Simulation summary

Crystal; Space group; System; Theory; Remark; Result
TaN; P-62m; Rh in solid solution, rich limits from the elemental reference phases or the onset of spontaneous vacancy formation, neglecting secondary compound phases; r²SCAN; "not checked against measurements; may not be converged with the cell's size; this route is in doubt"; "Ta-rich equilibrium activation enthalpy of interstitial diffusion, with its most stable site as the zero of energy 6.50 eV; N-rich equilibrium activation enthalpy of interstitial diffusion, with its most stable site as the zero of energy 9.20 eV"
Ta2C; P-3m1; Ti in solid solution, rich limits from the elemental reference phases or the onset of spontaneous vacancy formation, neglecting secondary compound phases; RPBE on r²SCAN geometries; "not checked against measurements; a lower, disordered structure isn't counted; this route is in doubt"; "Ta-rich equilibrium activation enthalpy of interstitial diffusion, with its most stable site as the zero of energy 9.12 eV; C-rich equilibrium activation enthalpy of interstitial diffusion, with its most stable site as the zero of energy 10.11 eV"
Pd2Si; P-62m; Os in solid solution, rich limits from the elemental reference phases or the onset of spontaneous vacancy formation, neglecting secondary compound phases; optB86b-vdW on r²SCAN geometries; "not checked against measurements; this route is in doubt"; "Pd-rich equilibrium activation enthalpy of interstitial diffusion, with its most stable site as the zero of energy 2.60 eV; Si-rich equilibrium activation enthalpy of interstitial diffusion, with its most stable site as the zero of energy 3.61 eV"
Mo2C; Pbcn; Be in solid solution, rich limits from the elemental reference phases or the onset of spontaneous vacancy formation, neglecting secondary compound phases; PBEsol on r²SCAN geometries; not checked against measurements; "Mo-rich equilibrium activation enthalpy of interstitial diffusion, with its most stable site as the zero of energy 2.38 eV; C-rich equilibrium activation enthalpy of interstitial diffusion, with its most stable site as the zero of energy 2.68 eV"
Ni2Si; Pnma; Ta in solid solution, rich limits from the elemental reference phases or the onset of spontaneous vacancy formation, neglecting secondary compound phases; optB86b-vdW on r²SCAN geometries; "not checked against measurements; the whole cell distorts, so it may depend on the cell's size; this route is in doubt"; "Ni-rich equilibrium activation enthalpy of interstitial diffusion, with its most stable site as the zero of energy 5.28 eV; Si-rich equilibrium activation enthalpy of interstitial diffusion, with its most stable site as the zero of energy 4.93 eV"
NbC; Fm-3m; Sb in solid solution, rich limits from the elemental reference phases or the onset of spontaneous vacancy formation, neglecting secondary compound phases; r²SCAN; "not checked against measurements; this route is in doubt"; "Nb-rich equilibrium activation enthalpy of interstitial diffusion, with its most stable site as the zero of energy 10.93 eV; C-rich equilibrium activation enthalpy of interstitial diffusion, with its most stable site as the zero of energy 10.99 eV"
Nb4N3; I4/mmm; Pd in solid solution, rich limits from the elemental reference phases or the onset of spontaneous vacancy formation, neglecting secondary compound phases; optB86b-vdW on r²SCAN geometries; not checked against measurements; "Nb-rich equilibrium activation enthalpy of interstitial diffusion, with its most stable site as the zero of energy 4.45 eV; N-rich equilibrium activation enthalpy of interstitial diffusion, with its most stable site as the zero of energy 6.46 eV"
ZrN; Fm-3m; In in solid solution, rich limits from the elemental reference phases or the onset of spontaneous vacancy formation, neglecting secondary compound phases; optB86b-vdW on r²SCAN geometries; not checked against measurements; "Zr-rich equilibrium activation enthalpy of interstitial diffusion, with its most stable site as the zero of energy 9.87 eV; N-rich equilibrium activation enthalpy of interstitial diffusion, with its most stable site as the zero of energy 12.69 eV"
IrO2; P42/mnm; V in solid solution, rich limits from the elemental reference phases or the onset of spontaneous vacancy formation, neglecting secondary compound phases; r²SCAN; not checked against measurements; "Ir-rich equilibrium activation enthalpy of interstitial diffusion, with its most stable site as the zero of energy 4.43 eV; O-rich equilibrium activation enthalpy of interstitial diffusion, with its most stable site as the zero of energy 7.29 eV"
TiN; Fm-3m; Sb in solid solution, rich limits from the elemental reference phases or the onset of spontaneous vacancy formation, neglecting secondary compound phases; r²SCAN; not checked against measurements; "Ti-rich equilibrium activation enthalpy of interstitial diffusion, with its most stable site as the zero of energy 9.80 eV; N-rich equilibrium activation enthalpy of interstitial diffusion, with its most stable site as the zero of energy 12.02 eV"
W2C; P-31m; Re in solid solution, rich limits from the elemental reference phases or the onset of spontaneous vacancy formation, neglecting secondary compound phases; optB86b-vdW on r²SCAN geometries; not checked against measurements; "W-rich equilibrium activation enthalpy of interstitial diffusion, with its most stable site as the zero of energy 6.01 eV; C-rich equilibrium activation enthalpy of interstitial diffusion, with its most stable site as the zero of energy 6.09 eV"
V2N; P-31m; Sb in solid solution, rich limits from the elemental reference phases or the onset of spontaneous vacancy formation, neglecting secondary compound phases; r²SCAN; not checked against measurements; "V-rich equilibrium activation enthalpy of interstitial diffusion, with its most stable site as the zero of energy 4.79 eV; N-rich equilibrium activation enthalpy of interstitial diffusion, with its most stable site as the zero of energy 6.43 eV"